Calculations on ordered Nb₂WSi₁.₅Ge₀.₅ (Amm2) with MACE-MPA-0 (machine-learned potential) yield a VRH shear modulus G of 106.8 GPa, a modulus of elasticity (Hill average) of 277.1 GPa, a highest Γ-point phonon frequency of the simulation cell of 429.9 cm⁻¹, an enthalpy of mixing ΔH_mix from the P4/mbm end members Nb₂WSi₂ and Nb₂WGe₂ of 4.232 meV atom⁻¹, a polycrystalline Poisson's ratio ν (Hill average) of 0.297 and a longitudinal wave velocity of the polycrystalline aggregate of 6.181 km/s.
Calculations on the (110) surface of cesium peroxide (Cmce) (8.0 Å thick) with r²SCAN+D4 yield an EA of 0.5 eV.
With DFT-PBEsol, we obtain for the (001) surface of PdYMg₂ (Cmcm) (8.2 Å thick) a surface formation energy of 1.0 J/m^2.
With BEEF-vdW, we obtain for the (001) surface of Hf2CuSi4 (Cmcm) (7.3 Å film) (remark: doubtful: it includes the strain energy of another functional's geometry) a surface formation energy of 1.9 J/m^2.
With PET-OMAD-S (machine-learned potential), we obtain for Au₄PdSc (C2/m) a bulk elastic modulus of 157 GPa.
Calculations on the Cr_V defect (next to 2 Ru and 6 V) in RuV₈ (I4/mmm) (1 out of 24) with PET-OMat-S (machine-learned potential) yield a substitution energy of 0.1 eV.
With DFT-r2SCAN, we obtain for Zn₃Ir₂Ca₃ (Cmcm) an a of 4.318 Å, a b-axis lattice constant of 10.34 Å, a lattice parameter c of 15.24 Å, a calculated density of 6.842 g/cm³, an average nearest-neighbor distance of 2.674 Å and a minimum atomic pair distance r_min of 2.457 Å.
With vdW-DF2, we obtain for the neutral Nᵢ defect in AlAg₆Mg (P-6m2) (simulation box of 24 atoms) an average DOS within approximately ±0.4 eV of the Fermi level of 0.283 states/eV per atom.
With PET-OMat-S (machine-learned potential), we obtain for the In_Ge defect (site 5 of 5) in ordered Sn₀.₃₁₂₅Ge₀.₃₁₂₅Si₀.₃₇₅ (P3m1) (1 out of 15) a substitution energy of 0.3 eV.
With r²SCAN+rVV10, we obtain for the neutral Vac_Se defect in MoSeTe (P6₃mc) (simulation box of 24 atoms) an average nearest-neighbor outward relaxation at the defect site of -0.041 Å and a largest host-atom relaxation distance of 0.049 Å.
With HISS, we obtain for the Co_Si defect in pyrochlore-type indium disilicate (1 out of 8) a calculated energy gap between occupied and unoccupied states of 3.610 eV, a total spin magnetic moment of the cell of 1 μB and a largest on-site spin moment of 1.038 μB.
With DFT-HSE06, we obtain for S substituting for N (next to 2 Ge and 1 Hf) in HfGeN2O (Cm) (1 in 14) a substitution energy of 0.9 eV.